Computed values

crystal  symmetry  system  theory  remark  result
PdRh2  I4/mmm  -  r2SCAN+rVV10  -  mean density of states in a window of roughly ±0.4 eV centred on E_F 1.554 states/eV per atom
SnGe5Te6  Pm  neutral Te self-interstitial (Te(i)), 24-atom supercell, elemental reference states  r2SCAN  -  defect formation enthalpy ΔH_f 2.37 eV
Ba2Cu2Cd2S5  C2/m  (100) surface, 19.9 Å film  optB88-vdW  -  valence band maximum below the vacuum level 3.84 eV
Pt8Ti(100) surface  I4/mmm  thickness t = 16.6 Å  MEAM (force field)  -  surface energy per unit area 2.27 J m-2
Ti3Fe  Pm-3n  -  HSE06  -  mean atomic volume 14.5 Å³ per atom
CrPO5  Cc  -  r2SCAN  -  maximum spin magnetic moment on a single atom 0.883 μB
Ru2CoNiGe4  Cm  (010) surface, 3.7 Å film  HSEsol  doubtful: it includes the strain energy of another functional's geometry  surface energy per unit area 1.82 J m-2
TaCrSr2O6  I4/m  -  evGW0@r2SCAN  not the ground state  calculated largest spacing between adjacent energy levels near the Fermi level 3.571 eV; calculated E_LUMO − E_HOMO 3.571 eV
NaRhS2  P-3m1  (11-20) surface, 3.6 Å film  mTASK  doubtful  workfunction 4.83 eV
GaIrSc(001) surface  Pnma  thickness t = 15.0 Å  PBEsol  -  workfunction 4.55 eV
Ga5AlAs6  P31m  neutral Ga-on-As antisite (site 2 of 3), 36-atom cell, from the pure elements  r2SCAN  -  defect formation enthalpy ΔH_f 2.56 eV
CaPd3Si2  Imm2  Al substituting for Si (site 2 of 2), 1 in 12  HSE12  -  mean density of states in a window of roughly ±0.4 eV centred on E_F 0.255 states/eV per atom
NpI3  Cmcm  -  HSE06+D3(BJ)  -  net magnetization 1.00 μ_B/atom
VTi4ZrN6  P1  neutral Ti monovacancy (v(Ti)) (site 3 of 4), 36-atom supercell, elemental reference states  PBEsol  -  defect formation enthalpy ΔH_f 3.38 eV
Sn4Ga2In5  C2/m  neutral In monovacancy (V(In)) (9-fold site), 33-site supercell  HSE06  -  mean density of states in a window of roughly ±0.4 eV centred on E_F 0.415 states/eV per atom
Hf2ZnIn  -  (110) film, about 8 Å thick, with Ga for the outermost In  HISS+SOC  -  workfunction 3.90 eV
CdNb2O6  Amm2  -  PBEsol  -  formation enthalpy -2.24 eV atom⁻¹
IrGe(100) surface  Pnma  thickness t = 8.3 Å  LDA  -  mean density of states in a window of roughly ±0.2 eV centred on E_F 0.699 states/eV per atom
NbTi2B4  Immm  neutral Ti monovacancy (V(Ti)), 35-atom supercell, elemental reference states  PBEsol  -  defect formation enthalpy ΔH_f 5.17 eV
Ni2Pt2CoFe3  Pmmm  neutral Ni monovacancy (V(Ni)) (next to 8 Fe and 4 Pt), 32-site supercell  GAM  -  mean density of states in a window of roughly ±0.4 eV centred on E_F 0.799 states/eV per atom; spin polarization around the Fermi energy -67.89 %; total magnetization of the cell 52.18 μB; maximum spin magnetic moment on a single atom 3.102 μB
In2CuPd9  P4/mmm  neutral antisite In on the Pd sublattice (In(Pd)) (site 1 of 4), 24-atom supercell, elemental reference states  PBEsol  -  defect formation enthalpy ΔH_f -1.58 eV
Cu2Mg5Ca  Immm  -  PBEsol  -  compression modulus 43 GPa
L12 Ir3Ti  Pm-3m  substitutional Ag on the Ti site (Ag(Ti)), 1 of 8 replaced  HSE06  -  mean density of states in a window of roughly ±0.4 eV centred on E_F 0.622 states/eV per atom
PtCo(101) surface  P4/nmm  thickness t = 10.0 Å  PBEsol  -  workfunction 5.00 eV
La2BiO2  I4/mmm  Ti substituting for La, 1 in 10  r2SCAN  -  mean density of states in a window of roughly ±0.4 eV centred on E_F 0.242 states/eV per atom
Hf6Ta4Ga5Ge  Amm2  far pair  N12  -  mean density of states in a window of roughly ±0.4 eV centred on E_F 0.470 states/eV per atom
BiLa3O  R-3m  -  optPBE-vdW  -  mean density of states in a window of roughly ±0.4 eV centred on E_F 1.122 states/eV per atom
PbSiGe6  I-4  -  r2SCAN  -  mean atomic volume 24.3 Å³ per atom
Hf3ZrS2Se6  -  neutral Hf vacancy (site 3 of 3) in a sheet, 36-atom cell  HSE06  doubtful  valence band maximum below the vacuum level 6.50 eV
GaZnCu6  P-6m2  substitutional Au on the Cu site (Au(Cu)) (site 1 of 2), 1 of 18 replaced  AM05  -  mean density of states in a window of roughly ±0.4 eV centred on E_F 0.285 states/eV per atom
NbTi5Si6  Immm  -  optB88-vdW  -  mean density of states in a window of roughly ±0.4 eV centred on E_F 0.601 states/eV per atom
AgCs5Br4(110) surface  I4/mmm  thickness t = 7.2 Å  r2SCAN  -  electron affinity 1.25 eV